Computed values

[rev-vdW-DF2] Ni(PF3)4 on Al/Ni-terminated NiAl(110) with 2.4 preadsorbed CH3 per nm², supercell area of 1.64 nm² (remark: this method missed its lab check on clean surfaces): ΔE_ads (negative for stable adsorption) = -0.50 eV, ΔE_ads relative to the clean surface (positive = weaker adsorption) = -0.05 eV
[rev-vdW-DF2] amorphous SiO2 with 4.1 OH per nm², band of the Si-O stretch of OH bonded to Si (mixed with the antisymmetric Si-O stretch of OH bonded to Si; bend of OH bonded to Si; the higher in wavenumber of 2 such; one mode per cell), 1.5 nm² cell (remark: one small patch, and a learned potential made the glass): average length of the stretching bonds = 1.605 Å
[r²SCAN+rVV10] lone Au ad-atom on W(211) (remark: this method missed its lab check on barriers; the program warned about an electronic state; the slab's magnetism may be an artefact): lowest hopping diffusion barrier = 0.310 eV, second-lowest directional hopping barrier for surface diffusion = 0.460 eV
[r²SCAN+rVV10] adsorbate-free wurtzite-type ZnO(10-10), etch step CH2F2(g) → CH2F (on 1 O and 1 Zn) + F (on 1 Zn), with the surface's Zn-O formed, and Zn-O parted (CH2F2 breaking its C-F bond), cell area 1.34 nm² (remark: charges from the smooth valence density): atoms-in-molecules charge on the reacting zinc atom in the transition structure = 1.30 e, atoms-in-molecules charge on the reacting oxygen atom in the transition structure = -1.17 e, atoms-in-molecules charge on the reacting carbon atom in the transition structure = 0.86 e, atoms-in-molecules charge on the reacting fluorine atom in the transition structure = -0.67 e
[LAK on r²SCAN geometries] amorphous In-Ga-Zn oxide (In:Ga:Zn = 4:1:1), O atom (bonded to 3 In; 3.54 Å from the defect) at an O vacancy holding two H (charge 0; as two H on metals; the missing O was bonded to 4 In; nearest metals In at 2.1 Å, In at 2.2 Å, In at 2.3 Å, In at 2.4 Å and Ga at 3.2 Å) (remark: such values missed their lab check; a learned potential made the glass): C_Q (e²qQ/h) of ¹⁷O = 4.17 MHz
[r²SCAN+rVV10] layered hexagonal phase of GaN containing zinc at 8.33% and silicon at 8.33% of the cation sites, constrained to stay flat, film constrained in plane to the (0001) net of the wurtzite phase, equibiaxial strain 0%, alloy modeled by one Ga40Zn4Si4N48 SQS: ECN of N = 3.1, average bond length lav of N = 1.841 Å
[r²SCAN+rVV10] Hf2Si2O5N2 in the amorphous state, one H2O molecule, at rest in the deepest energy well of a single cell, centered 2.45 Å from the closest atom of the undisturbed matrix, with a closest contact of 1.98 Å between H and O (remark: a learned potential made the glass; for the intact gas, which may also react with the glass): 7th highest harmonic frequency from the guest-only partial Hessian = 350 1/cm, 8th highest harmonic frequency from the guest-only partial Hessian = 230 1/cm, 9th highest harmonic frequency from the guest-only partial Hessian = 150 1/cm
[r²SCAN on r²SCAN+rVV10 geometries] La2Hf2O7 in the amorphous state, reaction La-O + HF → La-F + H-O of one molecule with one La-O bond, at a representative 2.55 Å La–O bond, with the attacked La coordinated by 8 O, and the leaving O by 1 Hf and 3 La at 90°, 102° and 103° to that bond (remark: the same calculation in r2SCAN+rVV10 missed its lab check on reaction energies; a learned potential made the glass; other bonds change too; the search is unsure in glasses with a metal; the molecule falls apart with no barrier; the attacked bond doesn't fully break): E(product) − E(empty glass) − E(free molecule) = -0.28 eV